Simulation summary

Compound, Case, Method, Remark, Result
one oxygen atom incorporated on the iridium sublattice of IrSi at 0.8 Å below the silicon-terminated (011) face, "axes b < a < c, O relaxes off the site", r2SCAN+rVV10 on rescaled rev-vdW-DF2 geometries, the same calculation in rev-vdW-DF2 missed its lab check on pure metals, E_f(O_Ir) referenced to H2O(g) − H2(g) and solid Ir 0.93 eV; energy of segregation from the corresponding site 3.5 Å deep to this site (negative if favorable) -1.03 eV
single Co atom on freestanding pristine monolayer 1H-MoSe2, -, rev-vdW-DF2 on r2SCAN+rVV10 geometries, the same calculation in r2SCAN+rVV10 missed its lab check, "binding energy at the most stable site, relative to the free atom (positive = bound) 2.33 eV; transition-state energy for penetration relative to the free atom -1.48 eV"
BOC(CF3)(CHC(CF3)(O)) surface species on Ir(111), -, r2SCAN+rVV10//rev-vdW-DF2, the same calculation in rev-vdW-DF2 missed its lab check, "formation energy against BH3(g), H2O(g), CH4(g), HF(g) and H2(g) 6.29 eV"
"dissociative electron ionisation of isolated IrI(CO)2 (products: IrI(CO), CO⁺, 2 e⁻)", -, CCSD(T)//ωB97X-D3(BJ), "not checked against measurements; includes a large, rough spin-orbit shift; a ground state's spin is unsure", reaction threshold energy from thermochemistry at 0 K 16.56 eV
gaseous Mg(iPr)Cl, name: chloro(isopropyl)magnesium, B2GP-PLYP-D3(BJ)//ωB97X-D3(BJ), not checked against measurements, vertical ionization potential 8.72 eV; IP_ad 7.99 eV; electron affinity (adiabatic) 0.58 eV; vertical photodetachment energy of the anion 1.13 eV
surface reaction SiH2N(CH3)2(a) → N(CH3)2(a) + SiH2(a) over Si-terminated PtSi(011) (axes b < a < c), -, r2SCAN+rVV10//rev-vdW-DF2, the same calculation in rev-vdW-DF2 missed its lab check, activation energy from the adsorbed reactant 0.63 eV
"Al0.75Sc0.25N (wurtzite), La content 16.7% of cation sites", "(0001) film at 0% biaxial strain, one quasi-random Al28Sc12La8N48 cell, single domain", LDA, the same calculation in r2SCAN+rVV10 missed its lab check, "effective piezoelectric coefficient d33,f of a clamped film along the film normal 11.25 pm/V"
amorphous 10:1:1 indium-gallium-zinc oxide, "O atom (bonded to 2 In and 1 Ga; 2.92 Å from the defect) at an O vacancy holding one H (charge +1; as H on metal; the missing O was bonded to 3 In; nearest metals In at 1.8 Å, In at 2.2 Å, In at 2.3 Å, In at 3.2 Å and In at 3.6 Å)", HSE06 on r2SCAN geometries, such values missed their lab check; a learned potential made the glass, nuclear quadrupole coupling constant C_Q of ¹⁷O 5.34 MHz
polar orthorhombic (Pca21) HfO2 with Ca on 3.12% of the cation sites and compensating vacancies on 1.56% of the O sites, "(111) film at -2% biaxial strain, one quasi-random Hf31CaO63 cell", LDA, not checked against measurements, a-axis length 5.141 Å; lattice constant b 4.949 Å; c lattice parameter 4.986 Å
adlayer of acac on Si-terminated MnP-type RhSi(011) (axes b < a < c), "1.58 nm² cell, acac: acetylacetonate", optB88-vdW//rev-vdW-DF2, not checked against measurements, "adsorbate formation energy, averaged over all adsorbates at 0.6/nm², with respect to CH4(g), H2O(g) and H2(g) 3.45 eV; adsorbate formation energy, averaged over all adsorbates at 1.3/nm², with respect to CH4(g), H2O(g) and H2(g) 3.44 eV; adsorbate formation energy, averaged over all adsorbates at 1.9/nm², with respect to CH4(g), H2O(g) and H2(g) 3.43 eV; adsorbate formation energy, averaged over all adsorbates at 2.5/nm², with respect to CH4(g), H2O(g) and H2(g) 3.41 eV; adsorbate formation energy, averaged over all adsorbates at 3.2/nm², with respect to CH4(g), H2O(g) and H2(g) 3.66 eV"
product complex of the gas-phase ligand exchange Rh(acac)(cod) + SiH2Cl2 → Rh(cod)Cl + SiH2ClOC(CH3)(CHC(CH3)(O)), "singlet; acac: acetylacetonate, cod: 1,5-cyclooctadiene", ωB97X-D3(BJ), -, Rh-O bond length (bond that breaks during the reaction) 3.32 Å; MBO(Rh–O) for the bond broken during the reaction 0.00; Si-Cl bond length (bond that breaks during the reaction) 3.33 Å; MBO(Si–Cl) for the bond broken during the reaction 0.07; separation of the rhodium and chlorine atoms between which the reaction forms a bond 2.36 Å; Mayer bond order for the rhodium–chlorine bond established in the course of the reaction 0.68
bare Rh(111) surface, "C atom (in C4H13NSi2; bonded to 3 H and Si; one of 4 alike) of reacted SiMe3(NHSiMe3) (split into C4H13NSi2 (on Rh) and 2 × CH3 (on Rh)), coverage 1.01 per nm²", r2SCAN on r2SCAN+rVV10 geometries, other products may be lower; the hole is probably overscreened in this small cell, "QTAIM charge of C in the presence of the core hole, including the hole's charge -1.44 e; number of electrons gained by the adsorbate on core-hole formation from Bader analysis, which overestimates the charge transfer 0.54"
Ni(cyclo[CCHCHCHCH]) adsorbed on Al/Ni-terminated NiAl(110) precovered with 1.8 Ni(Cp) per nm², 1.64 nm² cell, optB88-vdW//rev-vdW-DF2, the same calculation in rev-vdW-DF2 missed its lab check on clean surfaces; the clean surface's cell may differ in width, "change in adsorbate binding energy from the clean surface (positive = weakened, negative = strengthened) -0.02 eV"
fluorinated wurtzite ZnO (10-10) surface with an F coverage of 11.9 nm⁻², "reaction Zn(hfac)* + F* + Hhfac(g) → Zn(hfac)2* + HF(g) at a top Zn atom (originally bonded to 4 F and 1 O), 1.34 nm² cell", rev-vdW-DF2//r2SCAN+rVV10, "not checked against measurements; the surface is metastable, as it has a lower form", reaction energy for uptake of the ligand -0.35 eV
OH-terminated anatase TiO2(001) with 4.7 terminal OH groups per nm², "reaction O-H* + InMe3 → O-InMe2* + CH4 (first ligand exchange), 1.28 nm² cell", r2SCAN+rVV10, -, transition-state Bader charge of the reacting H atom 0.53 e; transition-state Bader charge of the reacting In atom 1.35 e; transition-state Bader charge of the reacting C atom -0.48 e
B segregated at the Σ5 (210)[001] symmetric tilt grain boundary in bcc W, "most stable interstitial site, one solute atom per 0.90 nm²", r2SCAN, this method missed its lab check, segregation energy relative to an interstitial site in bulk W (negative = favorable segregation) -3.91 eV
V_Pd on the Pd-terminated (11-20) surface of Fe2P-type Pd2Si, "ideal cut, lowest-energy termination", PBEsol, "not checked against measurements; this ideal face wouldn't be stable in equilibrium; the crystal distorts easily, so it may depend on the cell", ΔE_f^eff vs. stoichiometric bulk at 300 °C 0.12 eV
"1,2,4-triazole adsorbed on Si0.5Ge0.5(100)-(2×1), with one H on each dimer atom", "coverage 0.82 per nm², intact", r2SCAN+rVV10, one random arrangement of the alloy, shortest nonbonded N···Ge distance between adsorbate N and surface Ge 3.43 Å; maximum change in C–N bond length upon adsorption -0.002 Å; largest adsorption-induced change in N-N bond length 0.001 Å; maximum change in C–H bond length upon adsorption 0.000 Å
dangling bond on Ge bonded to three Ge atoms near the interface of nitrogen-incorporated GeO2 on Ge(001), 0.9 Å into the Ge from interface 2, TASK, one site in one model; one charge is only metastable; the same calculation in HSE06 failed its lab check on Si and SiC, defect level (+1/0) above E_V of germanium -0.56 eV; defect level (0/-1) above E_V of germanium -0.02 eV
CH3Cl adsorbed on the Si-terminated NiSi2(111) surface, -, rev-vdW-DF2, this method missed its lab check, "E_ad (negative = bound) -0.26 eV; formation energy E_f with respect to gaseous CH4, HCl and H2 0.59 eV"
non-crystalline InGaZnO4, "O atom (neighbours Ga at 1.85 Å (which has 5 O), In at 2.08 Å (4 O), In at 2.10 Å (6 O); 3.79 Å from the defect) at an O vacancy (charge 0; the missing O was bonded to 3 In and 1 Ga; nearest metals In at 1.9 Å, In at 2.0 Å, In at 2.5 Å, Ga at 2.5 Å and Ga at 2.9 Å)", LAK on r2SCAN geometries, "such values missed their lab check; a learned potential made the glass; the sign means little, as η is near 1", nuclear quadrupole coupling constant C_Q of ¹⁷O 2.73 MHz; EFG asymmetry parameter η 0.97
"OH-terminated wz-CoO(0001), 5.7 bridge-bonded OH per nm², a model for cobalt's native oxide", "MoO2Cl2 adsorbed on a full inhibitor layer of acetic acid (bound by AcOH + OH* → C2H3O2* + H2O; 5.7 per nm²), 1.40 nm² cell, gas at 10 Pa", transition-state theory on r2SCAN+rVV10, not checked against measurements; its electronic state is in doubt; with estimated vibrations, "log10(equilibrium coverage) of the molecularly adsorbed species at 400 °C, as a fraction of sites and with reactions neglected -10.7"
tantalum cluster (n = 4) on a bare TaC(100) substrate, lowest flat-lying form, r2SCAN+rVV10, -, "shortest Ta-Ta bond length in the cluster 2.62 Å; closest contact with a surface C atom 2.03 Å; overall charge state of the cluster from Bader charge analysis 1.28 e; sum of the Hirshfeld spin moments of the cluster atoms 0.0 μ_B; adhesion energy of the cluster to the support, without cluster relaxation energy (positive = attractive) 15.03 eV"
tetragonal (P42/nmc) ZrO2 with Y on 6.25% of the cation sites and compensating vacancies on 1.56% of the O sites, "clamped to the polar phase's (111) plane at 0% biaxial strain, in its own lowest orientation, one quasi-random Zr30Y2O63 cell", r2SCAN+rVV10, -, mean atomic charge of Y from Bader analysis 2.26 e; mean atomic charge of Zr from Bader analysis 2.69 e; mean atomic charge of O from Bader analysis -1.35 e